Calculated properties

a-Al2O3 covered by HfTa was studied in r2SCAN with HSE06 band edges (remark: a learned potential made the glass; doubtful), where its hole barrier equals 4.69 eV.

orthorhombic Cd2GeAs4(100) with a rhombohedral Bi2Te2Se(0001) overlayer was studied in r2SCAN+rVV10, where its work of separation equals 0.300 J/m², its shortest distance across equals 2.74 Å and its interface dipole equals -0.535 eV.

zircon-type CaCrO4(101) with a cubic ScPt3(110) overlayer was studied in r2SCAN+rVV10 (remark: this method failed a lab check: work of separation), where its work of separation equals 1.56 J/m².

Within r2SCAN+rVV10 with HSE06 band edges, a tetragonal BaO2(001)/hexagonal PbI2(0001) heterostructure is found to have a valence offset (film less substrate) of 0.754 eV and a conduction offset (film less substrate) of 2.41 eV.

Within r2SCAN+rVV10, cubic CdS(110) with a tetragonal TaMoN(001) overlayer, coincidence cell 2 is found to have a shortest distance across of 2.67 Å and an interface dipole of -1.76 eV.

cubic SiGe(110) with a rhombohedral Cs2O(10-14) overlayer was studied in r2SCAN+rVV10, where its work of separation equals 0.886 J/m², its shortest distance across equals 1.60 Å and its interface dipole equals -3.15 eV.

trigonal Si3N4(10-10) with a cubic FeCo(110) overlayer was studied in r2SCAN+rVV10, where its shortest distance across equals 1.95 Å and its interface dipole equals 0.322 eV.

Within HSE06 with spin–orbit coupling, the InSb0.9375P0.0625/Ga0.4375In0.5625Sb interface grown on In0.625Ga0.375Sb(001) is found to have an electron barrier from the first layer into the second of 0.0275 eV, a hole barrier from the first layer into the second of 0.0284 eV, a calculated first layer's gap of 0.0751 eV and a calculated second layer's gap of 0.131 eV.

Within r2SCAN with HSE06 band edges, the Si(001)/Co interface is found to have an electron barrier of 0.503 eV and a hole barrier of 0.616 eV. When Co on Si is measured, the Schottky barrier for electrons is 0.81 eV (300 K, n-type, highest reported value).

Within r2SCAN+rVV10 with HSE06 band edges, P6/mmm ThNi2(10-11) on P6322 CaTa4O11(11-20) (remark: this method failed a lab check: a barrier's change between two metals on one substrate) is found to have an electron barrier of 0.800 eV and a hole barrier of 4.15 eV.

a tetragonal CuInSe2(110)/cubic PbTe(110) heterostructure was studied in r2SCAN+rVV10 with HSE06 band edges, where its valence offset (film less substrate) equals 0.129 eV and its conduction offset (film less substrate) equals 0.486 eV.

Within r2SCAN+rVV10 with HSE06 band edges, a tetragonal TeO2(101)/tetragonal FeF2(001) heterostructure is found to have a valence offset (film less substrate) of -2.17 eV and a conduction offset (film less substrate) of -1.76 eV.